Calculated properties

When C<sub>i</sub> migration in hexagonal TaB<sub>2</sub> [P6/mmm] (in the fastest direction, within the (001) plane, under 1 bar each of CH4 and H2, as if the solution stayed dilute and no compound formed) is calculated with RPBE + harmonic transition-state theory on rescaled r2SCAN geometries and vibrations (remark: not checked against measurements; the real crystal is probably full of vacancies, unlike this ideal one), the base-10 logarithm of the permeability in atoms per meter per second at 100 °C is -67.1, the base-10 logarithm of the permeability in atoms per meter per second at 400 °C is -25.0 and the base-10 logarithm of the permeability in atoms per meter per second at 800 °C is -5.2. We ran RPBE + harmonic transition-state theory on rescaled r2SCAN geometries and vibrations on B<sub>i</sub> migration in hexagonal MoP [P-6m2] (in the fastest direction, along [001], under 1 bar each of B2H6 and H2, as if the solution stayed dilute and no compound formed) (remark: not checked against measurements) and found that its base-10 logarithm of the permeability in atoms per meter per second at 100 °C is -13.5, its base-10 logarithm of the permeability in atoms per meter per second at 400 °C is 4.8 and its base-10 logarithm of the permeability in atoms per meter per second at 800 °C is 13.4. When I<sub>i</sub> migration in cubic IrAl [Pm-3m] (under 1 bar of I2, as if the solution stayed dilute and no compound formed) is calculated with RPBE + harmonic transition-state theory on rescaled r2SCAN geometries and vibrations (remark: not checked against measurements; the real crystal is probably full of vacancies, unlike this ideal one; the small cell strains the interstitial, raising its energy; the small cell strains the saddle, raising its energy), the base-10 logarithm of the permeability in atoms per meter per second at 100 °C is -173.5, the base-10 logarithm of the permeability in atoms per meter per second at 400 °C is -88.4 and the base-10 logarithm of the permeability in atoms per meter per second at 800 °C is -48.9. When P<sub>i</sub> migration in cubic CoSi [P2<sub>1</sub>3] (at rest P takes a site of Si and pushes that atom out, under 1 bar of P2, as if the solution stayed dilute and no compound formed) is calculated with PBEsol + harmonic transition-state theory on rescaled r2SCAN geometries and vibrations (remark: not checked against measurements; one hop wasn't confirmed by a DFT saddle, so a barrier may be higher; reaching this path from the most stable site may cost more), the base-10 logarithm of the permeability in atoms per meter per second at 100 °C is -52.8, the base-10 logarithm of the permeability in atoms per meter per second at 400 °C is -21.5 and the base-10 logarithm of the permeability in atoms per meter per second at 800 °C is -7.0.